First-principles data

Calculations on fluorine diffusion along the Σ11 (113)[1-10] symmetric tilt grain boundary in face-centered cubic iridium with r2SCAN meta-GGA (remark: this method missed its lab check) yield an energy barrier for migration along [1-10] of the pair formed by F on an Ir site and an Ir vacancy of 2.18 eV, an energy barrier for migration along [33-2] of the pair formed by F on an Ir site and an Ir vacancy of 2.93 eV, an interstitial F Em ∥ [1-10] of 0.68 eV and an interstitial F Em ∥ [33-2] of 1.50 eV.